Calculated properties

At the r2SCAN level, the F-O complex (off-center substitutional F at the Ru site, interstitial O) in ruthenium (Ru) (space group P6_3/mmc) (supercell, N_sites = 96) shows a distance between the fluorine and oxygen atoms in the most energetically favorable arrangement found of 2.15 Å.
At the PBEsol on HSE06 geometries level, an arsenic–boron defect pair (As_N–B_Ga) in wurtzite gallium nitride (charge +1, spin 1/2, about Cs symmetry, nucleus: Ga with 4 N at 1.95 to 2.10 Å, 3.12 Å from the atom with the most spin) (remark: the isotropic part lacks core polarization) shows an isotropic hyperfine parameter a(⁶⁹Ga) of -12.2 MHz and a ⁶⁹Ga anisotropic hyperfine parameter b (A∥ = a + 2b) of 1.92 MHz.
According to PBEsol, the band of the bend of OH bonded to Hf (mixed with the Hf-O stretch of OH bonded to Hf; torsion of OH bonded to Si; the lower in wavenumber of 2 such; one mode per cell) at the reacting site before the step O-HfCl(OH)2* + H2O → O-Hf(OH)3* + HCl (earlier: HfCl4 binds at O-H and loses Cl as HCl, then H2O replaces the grafted group's Cl with OH, releasing HCl (twice)) on α-cristobalite SiO2(101) slab bearing 4.9 single silanols (≡Si-OH) per square nanometer of surface (lateral cell size 1.6 nm²) (remark: not checked against measurements) has a surface-normal component of the infrared intensity per cell of 1.5 km/mol.
According to HSEsol, a zinc–vacancy defect pair (Zn_Sn–V_O) in rutile tin dioxide (space group P4_2/mnm) (minimum-energy configuration at every charge state) (remark: not checked against measurements) has a lowest principal elastic dipole moment at charge 0 (positive sign: defect expands the lattice) of -5.8 eV, an intermediate eigenvalue of the elastic dipole tensor in charge state 0 (positive for lattice expansion) of 0.0 eV and a highest principal component of the elastic dipole tensor, P_max (charge state 0, positive for expansion of the host) of 7.5 eV.